Simulation summary

Calculations on GeC2N2S2 (space group P-1) with r2SCAN+rVV10 yield an electron effective mass of 0.94 electron masses.

With MS0, we obtain for MgBi2S6 (space group C2/m) an electron effective mass of 0.50 electron masses.

With TASK, we obtain for MgZnSi2Sb4 (space group I-4) an electron effective mass of 0.18 electron masses.

With MS0, we obtain for K2MgZnF6 (space group Fm-3m) an electron effective mass of 0.53 electron masses.

Calculations on CdZn3Se3Te (space group R3m) with PBEsol yield an electron effective mass of 0.07 electron masses.

With r2SCAN, we obtain for Cs4Sr4AsPBi2 (space group I4mm) an electron effective mass of 0.22 electron masses.

With PBEsol, we obtain for In2Al3P5 (space group I-4m2) (remark: doubtful) an electron effective mass of 0.33 electron masses.

Calculations on KMgAsCl6 (space group P312) with PBEsol yield an electron effective mass of 1.43 electron masses.

With PBEsol, we obtain for YGaV2O8 (space group I-4) (remark: doubtful) an electron effective mass of 3.09 electron masses.

Calculations on Cd2HgZn3Te6 (space group P3m1) with r2SCAN yield an electron effective mass of 0.08 electron masses.

Calculations on MgZnSn2P3Sb (space group P1) with r2SCAN (remark: doubtful) yield an electron effective mass of 0.10 electron masses.

With vdW-DF-C09, we obtain for Li2TlAlSe4 (space group I-4) an electron effective mass of 0.26 electron masses.

With PBEsol, we obtain for Ba4MgTe5 (space group R-3m) an electron effective mass of 0.36 electron masses.

Calculations on ScBN2 (space group R3m) with LAK (remark: doubtful) yield an electron effective mass of 1.51 electron masses.

With r2SCAN, we obtain for RbSrCO3F (space group P-6m2) an electron effective mass of 0.57 electron masses.

With r2SCAN, we obtain for SrN3I (space group P2_1/m) (remark: doubtful) an electron effective mass of 1.06 electron masses.